Crystal, Symmetry, System, Method, Remark, Result, measured
VMoS3Se, Pm, -, r2SCAN+rVV10, -, volume per atom 18 Å³ per atom, -
Pd2TeSeS2, P1, P1 order with 67% unlike pairs, r2SCAN, -, calculated band gap 0.5 eV, -
PtTiO4, Imm2, -, LDA, doubtful: it includes the strain energy of another functional's geometry, ΔEf -2.2 eV atom⁻¹, -
PbSn3Se2Te2, Fmm2, -, r2SCAN, -, unit-cell edge length a 8.768 Å; length of lattice vector b 12.48 Å; lattice parameter c 9.176 Å; calculated density 6.459 g cm⁻³; mean nearest-neighbour distance 2.960 Å, -
Y5CN4, I4/m, -, PET-OMAD-S (machine-learned potential), -, volume per atom 15 Å³ per atom, -
BiInRb2I6, Fm-3m, -, evGW0@r2SCAN, -, calculated min. direct gap 1.137 eV; 50th-percentile optical transition energy 3.044 eV, -
wurtzite cadmium(II) selenide, -, -, LDA, -, harmonic average of the effective mass of holes over crystal directions 0.147 m0, hole mass 0.6 m_e
Zn2PtSi, P6_3/mmc, -, PET-OMat-S (machine-learned potential), -, volume per atom 16 Å³ per atom, -